DFT results

## CH3CHOH adsorbed on the Ru(0001) surface with 1.9 preadsorbed Cp ligands per nm², supercell area of 1.59 nm²
r2SCAN+rVV10//rev-vdW-DF2 results
remark: the same calculation in rev-vdW-DF2 missed its lab check on clean surfaces
formation energy referenced to gas-phase CH4, H2O and H2: 1.51 eV

## P42/nmc-phase ZrO2 whose cation sites are 18.8% Pr and whose O sites are 4.69% vacant, the vacancies compensating the dopant, zero pressure, one Zr26Pr6O61 SQS
hybrid DFT (HSE06) results
remark: not checked against measurements; the tetragonal cell is distorted, and is tetragonal only on average; nearer to cubic than to tetragonal
pseudocubic lattice parameter, shortest axis: 5.184 Å
intermediate pseudocubic lattice constant: 5.193 Å
maximum pseudocubic lattice parameter: 5.210 Å

## a-In-Zn-O (cation ratio In:Zn = 1:2), Zn atom (bonded to 4 O; 3.75 Å from the defect) at an O vacancy holding one H (charge +1; as H on metal; the missing O was bonded to 3 In and 2 Zn; nearest metals Zn at 1.9 Å, In at 2.1 Å, In at 2.5 Å, In at 2.7 Å and Zn at 2.7 Å)
DFT (r2SCAN) results
remark: such values missed their lab check; a learned potential made the glass
zinc-67 quadrupolar coupling C_Q: 23.0 MHz
ηQ: 0.39

## Pd2Si (P-62m), interstitial Li
PBEsol on r2SCAN geometries results
remark: not checked against measurements
solution energy of Li relative to bulk Li: -0.14 eV